{"compound": "Ti₆Ir₅Ga", "space_group": "C2/m", "method": "r2SCAN", "mean Bader basin volume (Ti) [Å³]": 9.2, "mean Bader basin volume (Ir) [Å³]": 21.7, "mean Bader basin volume (Ga) [Å³]": 15.9}
{"compound": "TaRuSi", "space_group": "Ima2", "method": "r2SCAN", "mean Bader basin volume (Ta) [Å³]": 13.4, "mean Bader basin volume (Ru) [Å³]": 16.6, "mean Bader basin volume (Si) [Å³]": 13.5}
{"compound": "Ta₅NbIr₂", "space_group": "P-4m2", "method": "r2SCAN", "mean Bader basin volume (Ta) [Å³]": 15.0, "mean Bader basin volume (Nb) [Å³]": 14.3, "mean Bader basin volume (Ir) [Å³]": 23.3}
{"compound": "C₁₃H₂₃ClO", "space_group": "P2₁", "method": "r2SCAN+rVV10", "mean Bader basin volume (C) [Å³]": 7.7, "mean Bader basin volume (H) [Å³]": 6.6, "mean Bader basin volume (O) [Å³]": 15.2, "mean Bader basin volume (Cl) [Å³]": 29.0}
{"compound": "Sr₂Pt₃AuGa₄", "space_group": "P-4m2", "method": "r2SCAN", "mean Bader basin volume (Sr) [Å³]": 18.0, "mean Bader basin volume (Pt) [Å³]": 26.9, "mean Bader basin volume (Au) [Å³]": 24.1, "mean Bader basin volume (Ga) [Å³]": 15.3}
{"compound": "SrAlCr₂O₈", "space_group": "Cm", "method": "r2SCAN+U", "mean Bader basin volume (Sr) [Å³]": 17.0, "mean Bader basin volume (Al) [Å³]": 3.1, "mean Bader basin volume (Cr) [Å³]": 7.4, "mean Bader basin volume (O) [Å³]": 15.8}
{"compound": "BaAg₃Zn₂", "space_group": "Cmcm", "method": "r2SCAN", "mean Bader basin volume (Ba) [Å³]": 28.6, "mean Bader basin volume (Ag) [Å³]": 23.2, "mean Bader basin volume (Zn) [Å³]": 16.6}
{"compound": "TiMo", "space_group": "Cmmm", "method": "r2SCAN", "mean Bader basin volume (Ti) [Å³]": 11.8, "mean Bader basin volume (Mo) [Å³]": 20.2}
{"compound": "C₃₀H₃₀Gd₂N₂O₁₆", "space_group": "P-1", "method": "r2SCAN+rVV10", "mean Bader basin volume (N) [Å³]": 11.3, "mean Bader basin volume (H) [Å³]": 5.7, "mean Bader basin volume (Gd) [Å³]": 13.9, "mean Bader basin volume (C) [Å³]": 9.3, "mean Bader basin volume (O) [Å³]": 16.2}
{"compound": "La2Ni3RuSb4", "space_group": "P-4m2", "method": "r2SCAN", "mean Bader basin volume (La) [Å³]": 22.1, "mean Bader basin volume (Ni) [Å³]": 15.3, "mean Bader basin volume (Ru) [Å³]": 20.7, "mean Bader basin volume (Sb) [Å³]": 23.9}
{"compound": "NbCuGe", "space_group": "Pnma", "method": "r2SCAN", "mean Bader basin volume (Nb) [Å³]": 15.0, "mean Bader basin volume (Cu) [Å³]": 12.6, "mean Bader basin volume (Ge) [Å³]": 16.5}
{"compound": "orthorhombic MnNiGe", "method": "r2SCAN", "mean Bader basin volume (Mn) [Å³]": 11.4, "mean Bader basin volume (Ni) [Å³]": 12.4, "mean Bader basin volume (Ge) [Å³]": 15.7}
{"compound": "Cs₂Ac₂NpSe₆", "space_group": "C2/m", "method": "r2SCAN+rVV10", "mean Bader basin volume (Cs) [Å³]": 40.2, "mean Bader basin volume (Ac) [Å³]": 26.3, "mean Bader basin volume (Np) [Å³]": 20.7, "mean Bader basin volume (Se) [Å³]": 41.6}
{"compound": "OsBe₄Si", "space_group": "F-43m", "method": "r2SCAN", "mean Bader basin volume (Os) [Å³]": 29.6, "mean Bader basin volume (Be) [Å³]": 1.9, "mean Bader basin volume (Si) [Å³]": 12.0}
{"compound": "Ni2AsTe2", "space_group": "P63/mmc", "method": "r2SCAN+rVV10", "mean Bader basin volume (Ni) [Å³]": 11.7, "mean Bader basin volume (As) [Å³]": 17.6, "mean Bader basin volume (Te) [Å³]": 29.3}
{"compound": "CsFeScTe₃", "space_group": "P2₁/m", "method": "r2SCAN+rVV10", "mean Bader basin volume (Cs) [Å³]": 38.6, "mean Bader basin volume (Fe) [Å³]": 14.9, "mean Bader basin volume (Sc) [Å³]": 11.8, "mean Bader basin volume (Te) [Å³]": 44.8}
{"compound": "C₁₃H₁₃N₃OS", "space_group": "P2₁", "method": "r2SCAN+rVV10", "mean Bader basin volume (C) [Å³]": 10.1, "mean Bader basin volume (H) [Å³]": 5.3, "mean Bader basin volume (O) [Å³]": 17.1, "mean Bader basin volume (N) [Å³]": 13.5, "mean Bader basin volume (S) [Å³]": 31.5}
{"compound": "Y₅Sc₄", "space_group": "I4/mmm", "method": "r2SCAN", "mean Bader basin volume (Y) [Å³]": 30.1, "mean Bader basin volume (Sc) [Å³]": 26.1}
{"compound": "TaPd8Zn2", "space_group": "C2/m", "method": "r2SCAN", "mean Bader basin volume (Ta) [Å³]": 12.7, "mean Bader basin volume (Pd) [Å³]": 15.9, "mean Bader basin volume (Zn) [Å³]": 11.5}
{"compound": "Na₉Sn₄", "space_group": "P6₃/mmc", "method": "r2SCAN", "mean Bader basin volume (Na) [Å³]": 11.8, "mean Bader basin volume (Sn) [Å³]": 64.3}
{"compound": "Na₃CeY₂O₆", "space_group": "C2/m", "method": "r2SCAN+U", "mean Bader basin volume (Na) [Å³]": 8.7, "mean Bader basin volume (Ce) [Å³]": 18.0, "mean Bader basin volume (Y) [Å³]": 12.6, "mean Bader basin volume (O) [Å³]": 17.2}
{"compound": "HfSe₄Br₂Cl₄", "space_group": "P-1", "method": "r2SCAN+rVV10", "mean Bader basin volume (Hf) [Å³]": 11.8, "mean Bader basin volume (Se) [Å³]": 26.0, "mean Bader basin volume (Br) [Å³]": 34.9, "mean Bader basin volume (Cl) [Å³]": 31.7}
{"compound": "Ba₂Au₆Sn₃", "space_group": "P-62m", "method": "r2SCAN", "mean Bader basin volume (Ba) [Å³]": 27.1, "mean Bader basin volume (Au) [Å³]": 28.3, "mean Bader basin volume (Sn) [Å³]": 22.6}
{"compound": "K₂CePd₃S₆", "space_group": "Fmmm", "method": "r2SCAN+rVV10", "mean Bader basin volume (K) [Å³]": 21.2, "mean Bader basin volume (Ce) [Å³]": 18.0, "mean Bader basin volume (Pd) [Å³]": 19.6, "mean Bader basin volume (S) [Å³]": 27.2}
{"compound": "δ-lithium metaaluminate", "method": "r2SCAN", "mean Bader basin volume (Li) [Å³]": 2.6, "mean Bader basin volume (Al) [Å³]": 3.2, "mean Bader basin volume (O) [Å³]": 12.7}
{"compound": "CoHfF6", "space_group": "C2/m", "method": "r2SCAN+U+rVV10", "mean Bader basin volume (Co) [Å³]": 9.4, "mean Bader basin volume (Hf) [Å³]": 9.8, "mean Bader basin volume (F) [Å³]": 14.2}
{"compound": "Y₅PdIn₂", "space_group": "Pbam", "method": "r2SCAN", "mean Bader basin volume (Y) [Å³]": 19.4, "mean Bader basin volume (Pd) [Å³]": 38.2, "mean Bader basin volume (In) [Å³]": 42.3}
{"compound": "YBiSe3", "space_group": "P21/m", "method": "r2SCAN+rVV10", "mean Bader basin volume (Y) [Å³]": 15.2, "mean Bader basin volume (Bi) [Å³]": 24.3, "mean Bader basin volume (Se) [Å³]": 36.6}
{"compound": "AlPoAt", "space_group": "P21/c", "method": "r2SCAN+rVV10", "mean Bader basin volume (Al) [Å³]": 10.2, "mean Bader basin volume (Po) [Å³]": 50.3, "mean Bader basin volume (At) [Å³]": 55.2}
{"compound": "LaAg₂InF₈", "space_group": "P2/m", "method": "r2SCAN", "mean Bader basin volume (Ag) [Å³]": 19.2, "mean Bader basin volume (La) [Å³]": 17.9, "mean Bader basin volume (In) [Å³]": 11.2, "mean Bader basin volume (F) [Å³]": 13.4}
{"compound": "Pt₄Cu₃Ga₂", "space_group": "C2/m", "method": "r2SCAN", "mean Bader basin volume (Pt) [Å³]": 17.8, "mean Bader basin volume (Cu) [Å³]": 10.7, "mean Bader basin volume (Ga) [Å³]": 10.3}
{"compound": "La6AlTe5", "space_group": "C2/m", "method": "r2SCAN+rVV10", "mean Bader basin volume (La) [Å³]": 25.3, "mean Bader basin volume (Al) [Å³]": 39.5, "mean Bader basin volume (Te) [Å³]": 43.0}